- ($\bar{1}$11)-oriented monoclinic HfO$_{2}$ after surface hydroxylation (2.3 × 10¹⁴ terminal and 2.3 × 10¹⁴ bridging OH groups/cm²), surface Hf atom (bonded to 6 O, and to F of the adsorbate; 2.0 Å below the adsorbate-free surface's top heavy atom) beside reacted HF (split into F (on Hf) and H (on O)), surface concentration Γ = 0.76 nm⁻²: r2SCAN+rVV10 (remark: other products may be lower) shortest Hf–O bond length 2.07 Å, longest Hf–O bond 2.25 Å, bond length between surface Hf and adsorbate F 2.02 Å